[PBE] MoWO6 in P2_1/m, +2% biaxial strain parallel to (001): E(ε) − E(0) = 8.071 meV atom⁻¹, average in-plane stress (tensile positive) = 4.597 GPa